## YP5O14 (C2/c), T = 300 K
r2SCAN results
cutoff frequency for 50% of the phonon heat transport: 39 cm⁻¹
cutoff frequency for 90% of the phonon heat transport: 205 cm⁻¹

## Ni2FeNbO6 (R3), T = 300 K
r2SCAN+U results
cutoff frequency for 50% of the phonon heat transport: 74 cm⁻¹
cutoff frequency for 90% of the phonon heat transport: 191 cm⁻¹

## LiPdAlF6 (P-31c), at 300 K
r2SCAN results
cutoff frequency for 50% of the phonon heat transport: 68 cm⁻¹
cutoff frequency for 90% of the phonon heat transport: 129 cm⁻¹

## MnIn2Se2S2 (C2), T = 600 K
r2SCAN+rVV10 results
cutoff frequency for 50% of the phonon heat transport: 32 cm⁻¹
cutoff frequency for 90% of the phonon heat transport: 65 cm⁻¹